formula & case & functional & maximum C–Ru–S valence angle [deg] \\
\hline
gaseous Ru(CO)4(SMe2)⁺ & doublet, cation of: tetracarbonyl(dimethyl sulfide)ruthenium & ωB97X-D3(BJ) & 169 \\